## manganese rhodium antimonide MnRhSb [#129]
PBE results
highest magnetic moment on any atom: 3.63 μB
saturation magnetization: 0.81 T
unsigned degree of spin polarisation at EF: 16 %
energy change from FM to the most stable non-FM ordering: 61 meV per magnetic atom
measured: MnRhSb (C1_b half-Heusler, F-43m): saturation moment per atom 1.21 μB